r²SCAN+rVV10 predicts that C28H28Br2Cd2N4O10 [#2] has an elastic constant (C45) of 0.8 GPa, an elastic constant (C46) of -0.8 GPa and an elastic constant (C56) of -2.0 GPa.
r2SCAN gives TaNbW2 [P4/mmm] an interband ε2 (3 eV) of 18 and an interband ε2 (5 eV) of 24.